Crystal	Case	Method	Remark	avg. bond length (stretching bonds) [angstrom]
OH-terminated amorphous InGaZnO₄ (6.9 OH nm⁻²)	band of the Ga-O stretch of OH bonded to Ga (the lower in wavenumber of 2 such; one mode per cell) at the reacting site before the step O-H* + SiMe3(NMe2) → O-SiMe3* + HNMe2, simulation cell of 1.2 nm²	rev-vdW-DF2	one small patch, and a learned potential made the glass	1.840
OH-terminated α-cristobalite SiO₂(101) with 4.9 single Si-OH groups per nm²	band of the Si-O stretch of OH bonded to Si (mixed with the motion of the slab's own bonds; one mode per cell) at the reacting site before the step O-HfBr3* + H2S → O-HfBr2(SH)* + HBr (earlier: HfBr4 binds at O-H and loses Br as HBr), simulation cell of 1.6 nm²	PBEsol	-	1.629
β-Si₃N₄(0001) covered with NH₂ (6.0 nm⁻²) and NH (6.0 nm⁻²)	band of the symmetric N-H stretch of weakly hydrogen-bonded NH2 bonded to Hf and Si (one mode per cell) at the reacting site before the step N-Hf(NH2)(NEtMe)2* + NH3 → N-Hf(NH2)2(NEtMe)* + HNEtMe (earlier: Hf(NEtMe)4 binds at N-H and loses NEtMe as HNEtMe, then NH3 replaces the grafted group's NEtMe with NH2, releasing HNEtMe), simulation cell of 1.5 nm²	PBEsol	-	1.027
bare ruthenium (0001) substrate	band of the symmetric Ru-C stretch of CH3 bonded to three Ru (one mode per cell) at the reacting site before the step Me* + H* → CH4 (earlier: CH4 dissociates at a bond to H), simulation cell of 1.0 nm²	PBEsol	-	2.236
(NH₂ + H)/Si(100)-(2×1) with one pair on every dimer and all pairs oriented alike along the row	band of the Si-N stretch of NH2 bonded to Si (4 modes per cell), simulation cell of 1.2 nm²	rev-vdW-DF2	-	1.758
hydroxylated monoclinic HfO2(-111), with 2.3 terminal OH and 2.3 bridging OH per nm²	band of the Mo-O stretch of O bonded to Hf and Mo (one mode per cell) at the reacting site after the step O-MoF5* + H2O → O-MoF4(OH)* + HF (earlier: MoF6 binds at O-H and loses F as HF), 1.3 nm² cell	rev-vdW-DF2	other bonds also changed, which the equation doesn't show; the product may have lower forms	1.729
GaAs(110) passivated with one OH group on every outermost Ga and one H atom on every outermost As	band of the Mo-O stretch of O bonded to Ga and Mo (mixed with the Ga-O stretch of O bonded to Ga and Mo; one mode per cell) at the reacting site after the step O-H* + MoO2Cl2 → O-MoO2Cl* + HCl, simulation cell of 1.4 nm²	rev-vdW-DF2	the product may have lower forms	1.808
bare Ir(111)	band of the antisymmetric Mo-F stretch of F bonded to Mo (the lower in wavenumber of 2 such; one mode per cell) at the reacting site after the step MoF6 → MoF5* + F*, 1.0 nm² cell	PBEsol	the product may have lower forms	1.836
(110)-oriented germanium with hydrogen surface termination outside the reaction site	band of the antisymmetric B-H stretch of BH2 bonded to Ge (one mode per cell) at the reacting site after the step BH3(g) → BH2* + H* (at two bonded surface atoms (bare Ge and bare Ge)), simulation cell of 1.4 nm²	rev-vdW-DF2	the product may have lower forms	1.198
clean Si₀.₅Ge₀.₅(001)(2×1)	band of the symmetric Si-H stretch of SiH2 bonded to two Si (one mode per cell) at the reacting site after the step Si2H6(g) → Si2H5* + H* (at the two atoms of one dimer (bare Si and bare Si)), simulation cell of 2.5 nm²	rev-vdW-DF2	the product may have lower forms	1.501
bare tungsten (110) substrate	band of the antisymmetric Mo-C stretch of C bonded to Mo and O (mixed with the skeletal bend at C bonded to Mo and O; 2 modes per cell) at the reacting site after the step Mo(CO)6 → Mo(CO)5* + CO*, simulation cell of 1.1 nm²	PBEsol	the product may have lower forms	2.020
mixed adlayer of H₂S, SH and H on sphalerite-structure ZnS(110), formed by adsorbing one molecule per top-layer Zn and dissociating a third of the molecules	band of the free S-H stretch of hydrogen-bonded SH2 bonded to Zn (one mode per cell) at the reacting site after the step S-H* + HfCl4 → S-HfCl3* + HCl, simulation cell of 1.2 nm²	rev-vdW-DF2	the product may have lower forms	1.363